First-principles data

4H-CSi, iridium substitutional on carbon, 4H crystal with 1E20 cm-3 defects of charge -1, Ir sitting off the k-type C lattice site, carrier-phonon scattering omitted, orientation-averaged by HSE06 (partly with r2SCAN force constants) + T-matrix and Boltzmann transport (remark: the same calculation in r2SCAN missed its lab check on dopants that give free carriers; the defect's scattering is probably a little low; from a small supercell, whose images affect the defect strongly) => 200 K lattice thermal conductivity 152 W/mK, 400 K lattice thermal conductivity 95.4 W/mK, 600 K lattice thermal conductivity 73.1 W/mK
the aqueous cleavage of the Si-N bond of Si(NHSiH3)(NH2)2-NHSiH3 (a cluster model of silicon nitride) by H2PO4⁻, 3 further explicit waters, etchant at 1 mol/L, associative path by r2SCAN-D4/SMD//B3LYP-D4 (remark: this method missed its lab check; ωB97M-V's Si-N barriers are far below those from measured etch rates) => Gibbs energy of activation at 25 °C taken as the largest increase from the reactants or any preceding minimum 33.5 kJ mol⁻¹, log10 of the pseudo-first-order Eyring rate constant per bond in s⁻¹ at 25 °C and 1 mol/L etchant 6.9
HfO4Zr (P-1), phosphorus substitutional on oxygen, ordered alloy, Wyckoff 2i, site environment 1 Hf + 2 Zr + 1 O, d_avg = 2.20 Å by r2SCAN => dNN(P–O) at q = +7 1.52 Å, displacement of P from the lattice site in charge state +7 2.14 Å
free-standing (100) slab of polar orthorhombic (Pca21) HfO2 with 4 cation layers, c-axis polarization, 2 H2O added to each side of the slab, in-plane cell area 25 Å² by r2SCAN+rVV10 (remark: not checked against measurements; sensitive to the arrangement of H; the k-mesh can miss a band edge) => mean of the top- and bottom-surface EAs 1.23 eV
Ti (P63/mmc), diffusion of interstitial phosphorus, transport along [001], the axis of lowest mobility by RPBE + harmonic transition-state theory on rescaled r2SCAN geometries and vibrations (remark: not checked against measurements; most of the impurity would be trapped at vacancies, so a measured diffusivity would be lower; reaching this path from the most stable site may cost more) => log10 diffusivity (m²/s, T = 100 °C) -20.3, log10 diffusivity (m²/s, T = 400 °C) -13.6, log10 diffusivity (m²/s, T = 800 °C) -10.5, activation energy for diffusion from the Arrhenius slope at 400 °C 1.11 eV, log10 of the diffusion pre-exponential factor D0 (m²/s) at 400 °C -5.3
hydroxylated β-Ga2O3(010), with 5.8 terminal OH and 5.8 bridging OH per nm², Sn atom (in C4H12N2Sn; bonded to 2 N, and to 4 O of the surface) of the adsorbed product of the step O-H* + O-Sn(NMe2)3* → (O)2Sn(NMe2)2* + HNMe2 (earlier: Sn(NMe2)4 binds at O-H and loses NMe2 as HNMe2), coverage 0.73 per nm² by HSE06 ΔSCF on r2SCAN+rVV10 geometries (remark: its lab check passed, but had no case like this; its calibration, in a metal, may not carry over; the product may have lower forms) => Sn 3d5/2 binding energy (referenced to the vacuum level of the adsorbate-free surface, calibrated to one measured line) 491.26 eV
otherwise clean GaAs(110), reaction Ga(C2H5)2* → GaC2H5* + H* + C2H4(g) (β-hydride elimination; the group's β H atom goes to a surface Ga atom that is three or more bonds from its site) at two bonded surface atoms (Ga-H and As-Ga(C2H5)2), 1.35 nm² cell by rev-vdW-DF2//r2SCAN+rVV10 (remark: not checked against measurements) => activation energy barrier (Ea) 1.25 eV, energy barrier of the reverse surface reaction, from adsorbed products 0.50 eV, overall reaction barrier, maximum energy rise from any state to a subsequent state, including product desorption 1.26 eV
the reactant complex of the gas-phase ligand exchange NiCp(NO) + AlH3 → NiH(NO) + AlH2Cp, singlet by PW6B95-D3(BJ)//ωB97X-D3(BJ) (remark: not checked against measurements; spin-contaminated) => ΔH_298 with respect to the isolated reactants -29.3 kJ mol⁻¹
hydroxylated m-ZrO2(-111) at a bridging OH coverage of 4.5 nm⁻², C atom (in C7H12NZr; bonded to H, 2 C and Zr; one of 5 alike) of the adsorbed product of the step O-Zr(C5H5)(NMe2)2* → O-ZrH(C5H5)(NMe2)* + MeN=CH2 (earlier: ZrCp(NMe2)3 binds at O-H and loses NMe2 as HNMe2), θ = 0.75 nm⁻² by r2SCAN ΔSCF on r2SCAN+rVV10 geometries (remark: not checked against measurements; the product may have lower forms) => C 1s binding energy shift with respect to C bonded to H, 2 C and Zr in the free CpZr(NMe2)3 molecule -0.58 eV, initial-state part of the C 1s shift (relative to C bonded to H, 2 C and Zr in gaseous ZrCp(NMe2)3) 0.25 eV, final-state (screening) part of the C 1s shift (relative to C bonded to H, 2 C and Zr in gaseous ZrCp(NMe2)3) -0.83 eV
Ta2O5 with an amorphous structure, reaction Ta-O + HCl → Ta-Cl + H-O of one molecule with one Ta-O bond, at a typical Ta–O–Ta linkage of 141°, breaking bond 1.9 Å, target Ta bonded to 6 O, leaving O to 2 Ta by rev-vdW-DF2 on r2SCAN+rVV10 geometries (remark: the same calculation in r2SCAN+rVV10 missed its lab check on reaction energies; a learned potential made the glass; other bonds change too; the search is unsure in glasses with a metal; the molecule splits at another bond first; the attacked bond doesn't fully break) => overall reaction energy from the free gas molecule and guest-free glass to the product (negative if downhill) 1.17 eV
dissociation of adsorbed N2O into adsorbed N2 and O on Ir(111) with 1.9 preadsorbed Cp ligands per nm², lateral cell area: 1.61 nm² by r2SCAN+rVV10//rev-vdW-DF2 (remark: not checked against measurements; the layer rearranges into a lower form than its reference; the layer has a lower arrangement that the search missed) => ΔrE for separately adsorbed species -2.22 eV
amorphous In-Zn oxide (In:Zn = 1:2), O atom (bonded to 1 In and 3 Zn; 2.95 Å from the defect) at an O vacancy holding one H (charge +1; as H on metal; the missing O was bonded to 2 In and 1 Zn; nearest metals Zn at 1.8 Å, In at 2.0 Å, In at 2.3 Å, In at 3.2 Å and Zn at 3.5 Å) by r2SCAN (remark: not checked against measurements; a learned potential made the glass; without the cell's charged background, about 0.2 eV higher per unit of positive charge; with the core hole its sign may differ) => O 1s binding energy shift in the initial-state approximation, relative to the O mean in the pristine film 0.08 eV, O 1s binding energy shift in the initial-state approximation, relative to the same atom without the defect 0.20 eV
rs-MgO (16-f.u. supercell, 6 Mg replaced with Be), single SQS, zero stress, space group P1 by PBEsol (remark: not checked against measurements; the rock-salt cell is probably only metastable; the rock-salt cell is far from its ideal form) => wavenumber of the lowest-lying optic mode at the Brillouin-zone centre (32-atom cell, no LO–TO splitting) 116 cm⁻¹
Al(111) (clean), band of the Mo-F stretch of F bonded to Al and Mo (the 3rd highest in wavenumber of 3 such; one mode per cell) at the reacting site after the step MoF6 → MoF5* + F*, A_cell = 1.1 nm² by r2SCAN+rVV10 (remark: such values missed their lab check in r2SCAN+rVV10; the product may have lower forms) => harmonic vibrational frequency 316 cm⁻¹
polar orthorhombic (Pca21) HfO2 with Be on 3.12% of the cation sites and compensating vacancies on 1.56% of the O sites, (111) film at +2% biaxial strain, one quasi-random Hf31BeO63 cell, uniform polarization reversal through the tetragonal structure by LDA (remark: not checked against measurements; the tetragonal structure is distorted) => activation barrier for ferroelectric switching 48.8 meV per formula unit, energy of the switched state referenced to the as-built state, dopants staying on the same sites 12.8 meV per formula unit, Psp (half the switching charge along c) 47.3 μC cm⁻²
amorphous In-Ga-Zn-O (In:Ga:Zn = 10:1:1), O atom (bonded to 3 In and 1 Zn; to 3 In without the defect; 2.79 Å from the defect) at interstitial H (charge -1; as H on metal; nearest metals In at 1.8 Å, In at 2.8 Å, Zn at 2.9 Å, Ga at 3.2 Å and In at 3.2 Å) by r2SCAN (remark: not checked against measurements; a learned potential made the glass; usually not the lowest form at this charge; includes a lasting rearrangement of the glass; without the cell's charged background, about 0.2 eV higher per unit of positive charge; with the core hole its sign may differ) => O 1s binding energy shift in the initial-state approximation, relative to the O mean in the pristine film -0.22 eV, O 1s binding energy shift in the initial-state approximation, relative to the same atom without the defect -0.01 eV
cubic O3Y2 (Ia-3), oxygen self-interstitial, N↑ − N↓ equivalent to 1 μB at q = -1 and 0 μB at q = -2 by HISS (remark: one charge is never the lowest (negative U); this method missed its lab check) => ε(−1/−2) − Ev 2.21 eV, Ec − ε(−1/−2) 4.21 eV
gaseous AsMe2(OiPr), name: isopropoxydimethylarsine by binary-encounter-Bethe (BEB) theory on Hartree-Fock orbitals with an ωB97M-V threshold (remark: not checked against measurements) => Maxwellian-averaged ionization rate coefficient at an electron temperature of 2 eV 4.7e-16 m³/s, Maxwellian-averaged ionization rate coefficient at an electron temperature of 3 eV 3.6e-15 m³/s, Maxwellian-averaged ionization rate coefficient at an electron temperature of 5 eV 2.3e-14 m³/s, Maxwellian-averaged ionization rate coefficient at an electron temperature of 10 eV 1.2e-13 m³/s
interstitial H near the interface of amorphous HfO2 on monolayer WS2, 4.3 Å into the amorphous HfO2 from interface 1, bonded to 1 Hf + 1 O at charge +1, bonded to 2 Hf at charge -1, Fermi level at the VBM of monolayer WS2, against H2 molecules by HISS (remark: one site in one model; not checked against measurements) => defect formation energy in charge state +1 -1.85 eV, defect formation energy in charge state 0 2.77 eV
fluorine at the coincidence-lattice interface of rhodium (111) with the oxygen-terminated (0001) face of α-quartz SiO2, areal solute density 1/0.81 nm⁻², commensurate 13:4 surface cells, θ = 13.9°, ε(SiO2) = -1.5%, -1.5% by r2SCAN (remark: this method missed its lab check; an idealized interface, with no sites tried inside the SiO2; a lower, rearranged form isn't counted; the host has moments that may be an artifact; the fracture surfaces are metastable; the bare oxygen-rich face may have a lower form) => solute-induced change in the work of separation per solute atom in the Rice-Wang model, solute on the Rh side after fracture (negative = embrittling) -1.20 eV, Δ(2γ_int), solute on the Rh fracture surface -0.24 J/m2
CH3CH2CH2CH3 on Al-terminated Ni2Al3(10-11) by r2SCAN+rVV10//rev-vdW-DF2 (remark: the same calculation in rev-vdW-DF2 missed its lab check) => adsorption energy (negative values indicate binding) -0.39 eV, ΔE_form (ref. CH4(g) and H2(g)) 1.83 eV
reaction 2 Ru(Me-amd)2(CO)2(g) + 3 SiH3CH3(g) → Ru2Si3(s) + 4 CH3NCCH2(g) + 3/2 C2H2(g) + 4 HCN(g) + 4 CO(g) + 27/2 H2(g), Me-amd: N,N'-dimethylacetamidinate by rev-vdW-DF2 (remark: this method missed its lab check, putting depositions too far uphill) => electronic energy of reaction 20.40 eV, ΔrG at 200 °C, pi = 1 bar for every gas 3.13 eV, ΔrG at 300 °C, pi = 1 bar for every gas 0.16 eV, ΔrG at 400 °C, pi = 1 bar for every gas -2.84 eV
gaseous SiOFBr, name: bromofluorooxosilicon by binary-encounter-Bethe (BEB) theory on G0W0 levels//ωB97X-D3(BJ) (remark: not checked against measurements) => electron energy at the peak of the ionisation cross section 82 eV
interstitial O near the a-SiO2/a-InGaZnO4 interface (model 2), 6.3 Å into the amorphous InGaZnO4 from interface 2, bonded to 1 Ga + 1 In + 1 Zn at charge +2, bonded to 1 Ga + 1 In + 1 Zn at charge -2, Fermi level at the VBM of amorphous InGaZnO4, against O2 molecules by HSE06 (remark: one site in one model; the defect moves or rebonds away from this site; not checked against measurements) => defect formation energy in charge state 0 1.10 eV